Computed values

| Compound | System | Theory | Remark | Result |
|---|---|---|---|---|
| amorphous InZnO_x (In/Zn = 1/5) | Zn atom (bonded to 4 O; 3.32 Å from the defect) at an O vacancy (charge +2; the missing O was bonded to 1 In and 3 Zn; nearest metals Zn at 2.2 Å, In at 2.3 Å, Zn at 2.3 Å, Zn at 2.5 Å and Zn at 3.3 Å) | HSE06 on r²SCAN geometries | such values missed their lab check; a learned potential made the glass | quadrupole coupling C_Q of ⁶⁷Zn 20.2 MHz |
| amorphous Ga-Zn oxide (Ga:Zn = 1:5) | Zn atom (bonded to 4 O at 1.93 to 2.00 Å), defect-free, quenched sample 7 | DFT (r2SCAN) | such values missed their lab check; a learned potential made the glass | quadrupole coupling C_Q of ⁶⁷Zn 21.2 MHz; field-gradient asymmetry η 0.48 |
| amorphous InZnO_x (In/Zn = 1/2) | Zn atom (bonded to 4 O; 2.37 Å from the defect) at interstitial H (charge +1; as a hydroxyl; nearest metals Zn at 2.4 Å, Zn at 2.4 Å, Zn at 2.5 Å, Zn at 2.6 Å and In at 2.6 Å) | DFT (r2SCAN) | such values missed their lab check; a learned potential made the glass | quadrupole coupling C_Q of ⁶⁷Zn 14.2 MHz; field-gradient asymmetry η 0.45 |
| amorphous Ga-Zn oxide (Ga:Zn = 1:1) | Zn atom (bonded to 4 O; 2.72 Å from the defect) at interstitial H (charge -1; as a hydroxyl; nearest metals Zn at 2.6 Å, Ga at 2.6 Å, Zn at 2.7 Å, Zn at 2.8 Å and Ga at 2.9 Å) | HSE06 on r²SCAN geometries | such values missed their lab check; a learned potential made the glass; metals trap two of the electrons; the sign means little, as η is near 1 | quadrupole coupling C_Q of ⁶⁷Zn 22.0 MHz |